Simulation summary

With r2SCAN meta-GGA, we obtain for interfacial Ti in coherently matched Ir(111)/Ru(0001) (Ir site, d = 3.3 Å from interface, 0.77 nm²/solute atom, surface cells 1:1, twist θ = 0°, ε(Ru) = 0.5% and 0.5%) (remark: not checked against measurements; an idealized interface, with no sites tried inside the Ru) a solute binding energy relative to a substitutional site in bulk Ir, negative if bound of 0.16 eV.
Calculations on an O atom (bonded to 1 Ga and 2 Zn; 2.84 Å from the defect) at interstitial H (charge -1; as H on metal; nearest metals Ga at 1.6 Å, Zn at 1.8 Å, Ga at 2.9 Å, Ga at 3.2 Å and In at 3.4 Å) in amorphous oxide with a metal composition of In:Ga:Zn = 3:2:1 with r2SCAN meta-GGA (remark: not checked against measurements; a learned potential made the glass; usually not the lowest form at this charge; without the cell's charged background, about 0.2 eV higher per unit of positive charge; with the core hole its sign may differ) yield a ΔE<sub>B</sub>(O 1s, initial state) with respect to the pristine-film O average of -0.18 eV and an initial-state ΔBE(O 1s) vs. the same atom without the defect of 0.03 eV.
With harmonic transition-state theory on r²SCAN+rVV10//rev-vdW-DF2, we obtain for the reaction MoH2(EtCp)2* + O* → MoH2(cyclo[C(CH2CH2)CHCHCHCH])(EtCp)* + OH* on Mo(110) precovered with 9.1 O per nm² (supercell area of 1.75 nm²) (remark: the same calculation in rev-vdW-DF2 missed its lab check on clean surfaces' barriers; an adsorbate's ring lies on the surface, and has nearly left its metal; may be too fast, as any rise to the separated fragments isn't counted) a log₁₀(k<sub>1</sub>/s⁻¹), forward step, per site with θ = 1 for each adsorbed reactant, T = 200 °C of -14.5, a log₁₀(k<sub>1</sub>/s⁻¹), forward step, per site with θ = 1 for each adsorbed reactant, T = 300 °C of -10.0 and a log₁₀(k<sub>1</sub>/s⁻¹), forward step, per site with θ = 1 for each adsorbed reactant, T = 400 °C of -6.9.
With r²SCAN ΔSCF on r²SCAN+rVV10 geometries, we obtain for an O atom (in OH; bonded to H, and to 3 Cu of the surface) of the adsorbed product of the step H2O → OH* + H* (H2O dissociates at a bond to H) on bare Cu(111) (coverage 1.14 per nm²) (remark: not checked against measurements; the product may have lower forms) an O 1s BE shift from O with 2 bonded H neighbors in H<sub>2</sub>O vapor (WF of the adsorbate-free surface added) of -3.85 eV, an initial-state O 1s binding energy shift (vs. O bound to 2 H in gaseous H<sub>2</sub>O, work function of the adsorbate-free surface added) of 1.14 eV and a final-state (FS) term of the O 1s CLS (ref. O bound to 2 H in H<sub>2</sub>O gas, adsorbate-free surface WF added) of -4.99 eV.
Calculations on an O atom (bonded to 2 Ga and 1 Zn; 3.46 Å from the defect) at interstitial H (charge +1; as a hydroxyl; nearest metals Zn at 2.2 Å, Zn at 2.5 Å, Ga at 2.7 Å, Zn at 2.7 Å and Ga at 2.8 Å) in amorphous Ga-Zn mixed oxide with a molar Ga-to-Zn ratio of 1:1 with r2SCAN meta-GGA (remark: not checked against measurements; a learned potential made the glass; includes a lasting rearrangement of the glass; without the cell's charged background, about 0.2 eV higher per unit of positive charge; with the core hole its sign may differ) yield a ΔE<sub>B</sub>(O 1s, initial state) with respect to the pristine-film O average of 0.25 eV and an initial-state ΔBE(O 1s) vs. the same atom without the defect of 0.04 eV.
Calculations on Pca2₁ HfO<sub>2</sub> with Y on 6.25% and P on 6.25% of the cation sites (unstressed, one Hf<sub>28</sub>Y<sub>2</sub>P<sub>2</sub>O<sub>64</sub> SQS, uniform polarization inversion, SA-type oxygen displacement across the cation planes, Pbcm structure on the path) with DFT-LDA (remark: not checked against measurements) yield a total energy change on polarization reversal with the dopant configuration frozen of -1.0 meV per formula unit and a spontaneous polarization P<sub>s</sub> (half the switched charge along c) of 79.6 μC/cm².
Calculations on yttrium on a lattice site (Y<sub>C</sub>) in diamond (C) (spin-polarized, total moment 0 μB at charge state +1 and 1 μB at charge state 0) with DD-r²SCAN (remark: the spin is unsure; may be a broken-symmetry spin state; such values missed their lab check) yield an E(q = +1, R<sub>eq</sub> of q = 0) − E(q = +1, R<sub>eq</sub> of q = +1) of 0.10 eV, a S<sub>HR</sub> in charge state +1, from the geometry of charge state 0 of 0.89, an effective phonon frequency ħΩ for charge state +1 in the +1/0 configuration coordinate diagram of 116 meV, an E(q = 0, R<sub>eq</sub> of q = +1) − E(q = 0, R<sub>eq</sub> of q = 0) of 0.11 eV, a S<sub>HR</sub> in charge state 0, from the geometry of charge state +1 of 0.90 and an effective phonon frequency ħΩ for charge state 0 in the +1/0 configuration coordinate diagram of 122 meV.
Calculations on a near-interface O vacancy in the nitrided SiO<sub>2</sub>/4H-SiC system on the polar (0001) and (000-1) faces (0.6 Å into the amorphous SiO2 from interface 2, the C face, (000-1), of 4H-SiC against nitrided SiO2, total charge 0, reaction: Si-C + H2O → Si-OH + H-C) with HISS (remark: one path at one site in one model; an end point may not be fully relaxed; may include a change elsewhere in the stack; not checked against measurements) yield a reverse barrier of 2.21 eV.
Calculations on interstitial H near the SiO<sub>2</sub>/Si(111) interface (site in a-SiO<sub>2</sub> at 0.8 Å from interface no. 2, bound to 1 O in the +1 state and to 1 Si in the -1 state) with HSE06 hybrid DFT (remark: one site in one model; shallow levels aren't counted) yield a stable charge state at the Si VBM of 1 e and a most stable charge state for a Fermi level at the Si conduction-band edge of -1 e.
Calculations on vacancy-mediated migration of titanium in hexagonal WC (space group #187) (substitutional on the W site, paired with V_W) with r2SCAN meta-GGA yield a QTAIM charge of Ti in the ground-state configuration of 1.69 e, a μ(Ti) in the lowest-energy state of 0 μ_B, a relaxation volume in the lowest-energy state of -2.0 Å3, a shortest Ti-C distance in the lowest-energy state of 2.18 Å and a shortest Ti-W distance in the lowest-energy state of 2.81 Å.
Calculations on manganese substituting for silicon (Mn<sub>Si</sub>) in sinoite (Si<sub>2</sub>N<sub>2</sub>O) (charge 0, spin 3/2, about C1 symmetry, nucleus: Si with 1 O at 1.62 Å and 3 N at 1.70 to 1.73 Å, 3.02 Å from the atom with the most spin) with HSE06 hybrid DFT (remark: the isotropic part lacks core polarization) yield an isotropic part of the ²⁹Si hyperfine tensor of -6.66 MHz and an A<sub>dip</sub>(²⁹Si) (A∥ = A<sub>iso</sub> + 2A_dip) of -0.75 MHz.
With HSE06 on r²SCAN geometries, we obtain for a Ga atom (bonded to 5 O at 1.87 to 2.09 Å) in amorphous oxide with a metal composition of In:Ga:Zn = 2:1:3 (non-defective cell, melt-quench realization 6) (remark: such values missed their lab check; a learned potential made the glass; the sign means little, as η is near 1) a C_Q(⁷¹Ga) of -8.3 MHz.
Calculations on the decomposition of HCOOH* to COOH* + H* over Rh(211) in the presence of coadsorbed cyclopentadienyl (Cp) at 1.7 nm⁻² (supercell area of 1.78 nm²) with r²SCAN+rVV10//rev-vdW-DF2 (remark: the same calculation in rev-vdW-DF2 missed its lab check on clean surfaces' barriers; the barrier may be too high, as the path starts above the reactants' lowest state; the layer rearranges into a higher form than its reference, and a lower one may exist; the search may have missed a lower arrangement of the layer; the saddle is mainly another motion than the bond's breaking; the slab's lower magnetic state isn't used) yield a reaction barrier measured from the adsorbed reactant of 0.34 eV and an E<sub>a</sub> of the reverse step, with the products adsorbed apart as the reference of 1.18 eV.
Calculations on beryllium at an interstitial site next to boron substituting for gallium (Be<sub>i</sub>–B<sub>Ga</sub>) in GaN (charge 0, C1 but nearly Cs symmetry, local vibrational mode: the 9th highest of 13, in a phonon gap) with r2SCAN meta-GGA yield a squared amplitude of the normalized mass-weighted eigenvector on a Ga atom 2.09 Å from the defect Be of 0.02 and an angle of the mode eigenvector to the crystallographic c axis at the defect's boron atom of 61 deg.
With r²SCAN+rVV10//rev-vdW-DF2, we obtain for ligand detachment on Al-terminated NiAl(100) (Al(N(CH<sub>3</sub>)<sub>2</sub>) → Al + N(CH<sub>3</sub>)<sub>2</sub>, all species adsorbed) (remark: this method puts whole depositions too far uphill) a surface reaction energy ΔE, each adsorbate in its own cell of -0.45 eV.
Calculations on the ligand redistribution CoCl<sub>2</sub>(g) + SiH(CH<sub>3</sub>)<sub>3</sub>(g) → CoHCl(g) + SiCl(CH<sub>3</sub>)<sub>3</sub>(g) with ωB97X-D3(BJ) yield a newly formed Co–H bond distance in product 1 of 1.57 Å, a Co–H Mayer bond order in the first product (new bond) of 0.96, a first product's Hirshfeld charge on cobalt of 0.47 e, a Si–Cl internuclear separation for the new bond in the second-listed product of 2.08 Å, a Mayer bond order of the second product's new silicon–chlorine bond of 1.09 and a Si Hirshfeld charge (product 2) of 0.39 e.